Crystal & Symmetry & System & Theory & Result & experiment \\
\hline
schafarzikite-type MnSb$_2$O$_4$ & - & - & r²SCAN & current spin polarization along the optimal direction 0.0 %; largest altermagnetic band splitting 0.00 eV; mean altermagnetic spin-splitting energy ⟨ΔE⟩ 0.000 eV; energy gain of the most stable altermagnetic configuration over the lowest non-altermagnetic one -25.5 meV per magnetic atom & - \\
NaSbO$_3$ & Cmcm, No. 63 & - & r²SCAN & calculated bandgap energy 2.59 eV & NaSbO3 (ilmenite, R-3): band gap 3.6 eV \\
FeBe$_2$Al$_2$ intermetallic & C2/m, No. 12 & - & r²SCAN & calculated density 3.43 g/cc; atomization energy per atom 3.84 eV/atom; electronic density of states at the Fermi level N(E$_F$) 0.215 per eV per atom & - \\
LiBaPt3Ga & Amm2 & - & r²SCAN & magnetic moment 0.00 μB per atom & - \\
YSc$_3$ intermetallic & P6$_3$/mmc, No. 194 & - & GGA-PBE & V/N 26.6 Å3/atom & - \\
PaSbTe & I4/mmm & no spin & r²SCAN+rVV10 & compression modulus 80 GPa & - \\
ordered KMg$_{0.5}$Cd$_{0.5}$Br$_3$ & Pmn2$_1$, No. 31 & - & G0W0 from r²SCAN & offset of the lowest direct bandgap above the fundamental bandgap in one-shot GW before excitonic corrections 0.03 eV & - \\
magnesium nickel cobalt oxide Mg$_2$NiCo$_2$O$_5$ & P$\bar{1}$, No. 2 & - & r²SCAN+U & calculated minimum direct energy gap 3.01 eV & - \\
ZrSeS & P2$_1$/m, No. 11 & - & r²SCAN+rVV10 & magnetic moment 0.00 μB per atom & - \\
MnPtBi & F-43m & - & r²SCAN & magnetic moment 1.42 μB per atom & - \\
alpha-BeSO$_4$ & - & - & r²SCAN & formation energy from the elements -1.98 eV/atom & formation enthalpy -286 kcal/mol, or -2.067 eV/atom (298 K) \\
LaSc2N3 & P-3m1 & - & r²SCAN & magnetic moment 0.00 μB per atom & - \\
Pb2PuO4 & P4/nmm & - & r²SCAN+rVV10 & magnetic moment 0.00 μB per atom & - \\
lutetium silver magnesium telluride LuAgMgTe$_3$ & R3m, No. 160 & - & r²SCAN & magnetic moment 0.00 μB per atom & - \\
Ti4VSi3 & I4/mcm & - & PBEsol, fully quasi-harmonic & direction-averaged CLTE (PBEsol, full QHA, T = 300 K) 7.9 ×10⁻⁶ K⁻¹ & - \\
MoZnB & Cmcm & - & r²SCAN & V/N 11.6 Å3/atom & - \\
cesium sodium manganese arsenide CsNa$_2$Mn$_3$As$_3$ & P4/nmm, No. 129 & - & r²SCAN & highest magnetic moment on any atom 4.13 μB; spontaneous magnetization 0.00 T; magnetic energy difference ΔE = E$_{other}$ − E$_{FM}$ (lowest-energy other order) -345 meV per magnetic atom & - \\
CsZn2AlTe4 & P2 & - & r²SCAN & V/N 39.4 Å3/atom & - \\
silver niobium iodide AgNbI$_6$ & C222$_1$, No. 20 & - & r²SCAN+rVV10 & magnetic moment 0.00 μB per atom & - \\
cesium aluminum chloride Cs$_4$Al$_3$Cl$_{13}$ & R3, No. 146 & - & r²SCAN+rVV10 & formation energy from the elements -2.09 eV/atom & - \\
Mn3C & I-42m & - & r²SCAN & highest magnetic moment on any atom 2.71 μB; spontaneous magnetization 0.00 T; magnitude of the spin polarisation P at the Fermi energy 0.0 %; magnetic energy difference ΔE = E$_{other}$ − E$_{FM}$ (lowest-energy other order) -170 meV per magnetic atom & - \\
defect chalcopyrite Al$_2$CdS$_4$ & I$\bar{4}$, No. 82 & - & HSE & formation energy from the elements -1.12 eV/atom & - \\
protactinium nitride PaN$_2$ & P$\bar{3}$m1, No. 164 & - & GGA-PBEsol & V/N 13.3 Å3/atom & - \\
LaFeH5 & Immm & - & GGA-PBE & highest magnetic moment on any atom 0.64 μB; spontaneous magnetization 0.00 T; magnitude of the spin polarisation P at the Fermi energy 0.0 %; magnetic energy difference ΔE = E$_{other}$ − E$_{FM}$ (lowest-energy other order) -4 meV per magnetic atom & - \\